RPBE//r²SCAN+rVV10 predicts that the reaction O-AlBr2* + NH3 → O-AlBr(NH2)* + HBr (co-reactant's ligand exchange; following O-H* + AlBr3 → O-AlBr2* + HBr; the grafted Al is bonded to one O and one OH of the surface) on low-cristobalite SiO₂(101) carrying 4.9 single (Q³) SiOH groups per 100 Å² (lateral cell size 1.63 nm²) (remark: not checked against measurements; includes a rearrangement of the surface) has an adsorption energy E_ads of the reactant (negative = exothermic) of -1.05 eV.